the reaction AlCpCl2* → AlCpCl* + Cl* on Al-terminated Ni2Al3(10-11) was studied in rev-vdW-DF2, where its Al-Cl distance in the transition state (breaking bond) equals 3.14 Å, its magnitude of the transition state's imaginary frequency (rigid slab) equals 80 cm-1, its net Bader charge on the adsorbate in the transition state equals -2.67 e and its zero-point correction to the forward barrier equals -0.07 eV.